{"formula": "(010) AlCdInO4 surface", "sg": "Cmcm", "xc": "DFT-r2SCAN", "surface energy γ [J m⁻²]": 1.31}
{"formula": "(12-32) Ca4O6Pt surface", "sg": "R-3c", "xc": "DFT-r2SCAN", "surface energy γ [J m⁻²]": 1.31}
{"formula": "(100) antiperovskite Co3GaN surface", "xc": "DFT-r2SCAN", "surface energy γ [J m⁻²]": 1.47}
{"formula": "(0001) CCa2F2N2 surface", "sg": "P-3m1", "xc": "DFT-r2SCAN", "surface energy γ [J m⁻²]": 0.43}
{"formula": "Nb4CrSi3", "sg": "I4/mcm", "case": "(310) surface", "xc": "DFT-r2SCAN", "surface energy γ [J m⁻²]": 2.59}
{"formula": "(101) AsCuMg surface", "sg": "Pnma", "xc": "DFT-PBEsol", "surface energy γ [J m⁻²]": 0.81}
{"formula": "cubic BaZrO3", "sg": "Pm-3m", "case": "(411) surface", "xc": "DFT-r2SCAN", "remark": "may be polar", "surface energy γ [J m⁻²]": 1.90}
{"formula": "(001) Ag3Ba4Mg surface", "sg": "Pmm2", "xc": "DFT-r2SCAN", "surface energy γ [J m⁻²]": 0.30}
{"formula": "(010) As3Ti5 surface", "sg": "Pnma", "xc": "DFT-r2SCAN", "surface energy γ [J m⁻²]": 1.26}
{"formula": "(010) B8F32Ga7Mn surface", "sg": "P1", "xc": "DFT-r2SCAN", "remark": "perhaps lowered by a distortion", "surface energy γ [J m⁻²]": 0.13}
{"formula": "NdAlGe", "sg": "I41md", "case": "(112) surface", "xc": "DFT-r2SCAN", "surface energy γ [J m⁻²]": 0.98}
{"formula": "Ca16CoSi7O32", "sg": "P1", "case": "(010) surface", "xc": "DFT-r2SCAN", "surface energy γ [J m⁻²]": 0.98}